Ti2Zn (P-62m) was studied in HSEsol, where its calculated E_gap equals 0.0 eV.

Within r2SCAN+SOC, BaLaIr2Ge6 (Amm2) (on the lattice of BaSrIr2Ge6) is found to have a calculated E_gap of 0.0 eV.

GaAl2BP4 (R3m) (in the GaAl2BAs4 lattice) was studied in DFT-PBEsol, where its calculated E_gap equals 0.7 eV.

Within RS-DDH, YAsO2S (P3m1) is found to have a calculated E_gap of 3.1 eV.

VWIrNi (Pmmm) was studied in hybrid DFT (HSE06), where its calculated E_gap equals 0.0 eV.

LaCu2SnGe (I4mm) was studied in r2SCAN+SOC, where its calculated E_gap equals 0.0 eV.

Cs2CaCd2Te4 (C2/m) was studied in hybrid DFT (HSE06), where its calculated E_gap equals 2.4 eV.

Within HSEsol+SOC, Zr3W (Pm-3n) is found to have a calculated E_gap of 0.0 eV.